DFT results

a collision-limit estimate on ωB97M-V//PBE0-D3(BJ) gives the gas-phase reaction ZrMe(NMe2)3 → Zr(NMe2)3 + Me (remark: not checked against measurements) a common logarithm of an upper bound on the high-pressure-limit rate constant in s⁻¹ at 200 °C of -16.7, a common logarithm of an upper bound on the high-pressure-limit rate constant in s⁻¹ at 300 °C of -10.6 and a common logarithm of an upper bound on the high-pressure-limit rate constant in s⁻¹ at 400 °C of -6.4.
RPBE predicts that a 4-atom Al cluster on Pt(111) (lowest form found, unreacted with the surface) (remark: the same calculation in r2SCAN+rVV10 missed its lab check; a larger cell may hold a lower, longer shape; rests on an intact structure that is metastable against reacting with the surface) has an energy gain per atom on clustering of isolated adatoms (positive if clustering is favorable) of -0.10 eV, a reaction energy for cluster(N) → cluster(N−1) + isolated adatom, all adsorbed of -0.17 eV, a formation energy per atom with respect to bulk metal of -1.17 eV, a cluster binding energy per atom with respect to atoms in vacuum (> 0 if bound) of 4.33 eV and a dissociation energy into adsorbed 2-atom and 2-atom clusters of -0.17 eV.
transition-state theory on rev-vdW-DF2//r2SCAN+rVV10 (no better than guessing on published processes) gives the initial uptake of SnCl4 with no inhibitor on bare Si(100), with buckled dimers (p(2×2)) versus methylated amorphous SiO2 (a model of SiOCH), with 2.8 Si-CH3 and 1.4 OH per nm² (precursor at 10 Pa) (remark: this method missed its lab check on sticking probabilities; first steps on ideal surfaces, not a film's selectivity; one patch of a glass that a learned potential made; the slab may have a lower form; this approach missed its lab check on selectivity; uptake on bare Si may be too high) a log10 S at 250 °C (S being the uptake rate on bare Si divided by that on SiOCH) of 6.8, a log10 S at 400 °C (S being the uptake rate on bare Si divided by that on SiOCH) of 6.2 and a log10 S at 550 °C (S being the uptake rate on bare Si divided by that on SiOCH) of 5.8.
rev-vdW-DF2 gives the elementary step N<sub>2</sub>H<sub>4</sub>* + * → NH<sub>2</sub>NH* + H* on Cu(111) (remark: not checked against measurements) a reaction energy at infinite separation of the adsorbed species of 0.06 eV.
rev-vdW-DF2//r2SCAN+rVV10 predicts that the reaction O-[C3H9Si]* + MoCl5 → O-MoCl4* + [C3H9Si]Cl at a full inhibitor layer of (dimethylamino)trimethylsilane (bound by SiMe3(NMe2) + H* → SiC3H9* + C2H7N; 2.7 per nm²), less one molecule per cell, on model native oxide of W: a-WO<sub>3</sub>, 4.1 OH nm⁻² (1.46 nm² cell) (remark: not checked against measurements; one patch of a glass that a learned potential made) has an adsorbed-product state energy with respect to the isolated reactants of 0.24 eV.
rev-vdW-DF2//r2SCAN+rVV10 gives the reaction Si2Cl6(g) → Si2Cl5* + Cl* (dissociative adsorption) at the two atoms of one dimer (bare Si and bare Si) on otherwise passivated Si(001)-(2×1):H surface (2.36 nm² cell) (remark: r2SCAN+rVV10 missed its lab check on barriers) a ΔE‡ relative to the adsorbed reactants of 0.12 eV, a transition-state energy relative to the separated reactants of -0.41 eV, a reverse barrier of 2.23 eV and an overall barrier E<sub>b</sub> (biggest climb from any state to a downstream state in the energy diagram) of 0.12 eV.
ωB97M-V/C-PCM//B3LYP-D4 with no outer waters gives the aqueous equilibrium [Sr(H2O)9]²⁺ + C2O4²⁻ ⇌ [Sr(C2O4)(H2O)6] + 3 H2O (ligand, in any protonation state: oxalate) (remark: the same calculation in ωB97M-V/SMD missed its lab check) a common logarithm of the equilibrium binding constant at 25 °C of 9.6.
HSE06 on r2SCAN+rVV10 geometries predicts that a free-standing (-111) film of 3 cation layers cut from monoclinic (P21/c) Hf0.5Zr0.5O2 (Hf and Zr in alternate planes, in-plane lattice relaxed, with areas as cut, bare) (remark: this method missed its lab check; the k-mesh can miss a band edge) has an ionization energy from the bulk VBM averaged over both surfaces of 7.90 eV.
ωB97X-D3(BJ) predicts that the abstraction reaction SnCl<sub>2</sub> + H → SnCl + HCl in the gas phase has a length of the first reactant's tin–chlorine bond undergoing reaction of 2.35 Å, a Mayer bond order of the reacting Sn-Cl bond in the first reactant of 1.01 and a Sn partial charge in the first reactant (Hirshfeld scheme) of 0.49 e.
ωB97X-D3(BJ) predicts that gaseous Si(OH)(OMe)2⁻ (singlet, anion of: hydroxodimethoxosilicon) has an E<sub>ZPE</sub> of 2.655 eV.
LAK on r2SCAN geometries predicts that β-Ga<sub>2</sub>O<sub>3</sub> (C2/m) containing Ge_Ga defects at 9.5×10²⁰ cm⁻³ (2.5% of all Ga sites) (periodic array of neutral dopants, site beside 4 O, at the undoped r2SCAN lattice, site symmetry m, no spin-orbit coupling) (remark: not checked against measurements; another form is close in energy, and other methods may prefer it) has an E<sub>F</sub> − E<sub>C</sub> of 1.016 eV.
DFT-PBEsol predicts that an Ru(0001)/a-Ta<sub>2</sub>ON/Ru(0001) sandwich with a roughly 10 Å melt-quenched Ta<sub>2</sub>ON layer between hcp Ru electrodes (the lowest in energy of 3 small samples, listed from the bottom up, close-packed rows parallel) (remark: the same calculation in r2SCAN missed its lab check; a learned potential made the glass) has a minimum rigid work of separation over all cuts of 3.52 J m-2, a relaxed work of separation at the weakest rigid cut of 2.32 J m-2, an unrelaxed separation work between the underlying Ru and the Ta<sub>2</sub>ON of 6.46 J m-2 and a rigid work of adhesion of the Ta<sub>2</sub>ON/top Ru interface of 5.95 J m-2.